DFT results

Crystal	Space group	Case	Theory	Result
InO3Rh	Pnma	(100) surface plane, 10.8 Å film	HISS	calculated band gap 2.69 eV
Pb7Se6Te	C2/m	(001) surface plane, 9.6 Å film	HISS	calculated band gap 1.56 eV
CsHgRbTe	P4_222	-	MACE-MPA-0 (machine-learned potential)	volume 43.2 Å³ per atom
CN3Zr4	P-3m1	(11-20) surface plane, 6.4 Å film	GGA-PBEsol	work function 3.55 eV